r2SCAN gives a Ga atom (with a share of the trapped electrons; neighbours O at 1.86, 1.87 and 1.94 Å; nearest metal In at 2.53 Å; 2.6 Å from the defect) at interstitial H (charge -1; as a hydroxyl; nearest metals Ga at 2.6 Å, In at 2.6 Å, In at 2.6 Å, In at 2.7 Å and In at 3.2 Å) in amorphous ternary oxide containing indium and gallium in a mole ratio of 1 to 1 (remark: not checked against measurements; a learned potential made the glass; it may ionize in a larger cell; metals trap two of the electrons, and in HSE06 such forms are almost never as stable as charge +1; without the cell's charged background, about 0.2 eV higher per unit of positive charge; with the core hole its sign may differ) an initial-state Ga 1s binding-energy shift (relative to its element's mean in the defect-free film) of -0.03 eV and an initial-state Ga 1s binding-energy shift (relative to the same atom without the defect) of -0.14 eV.
r2SCAN predicts that a Ga atom (bonded to 4 O; 3.98 Å from the defect) at an O vacancy holding one H (charge -1; as H on metal; the missing O was bonded to 1 In, 1 Ga and 2 Zn; nearest metals Zn at 1.6 Å, In at 2.0 Å, In at 2.2 Å, Zn at 2.3 Å and Ga at 3.0 Å) in a-In–Ga–Zn–O with cation ratio In:Ga:Zn = 4:2:3 (remark: not checked against measurements; a learned potential made the glass; it may ionize in a larger cell; metals trap two of the electrons, and in HSE06 such forms are almost never as stable as charge +1; without the cell's charged background, about 0.2 eV higher per unit of positive charge; with the core hole its sign may differ) has an initial-state Ga 1s binding-energy shift (relative to its element's mean in the defect-free film) of -0.28 eV and an initial-state Ga 1s binding-energy shift (relative to the same atom without the defect) of -0.18 eV.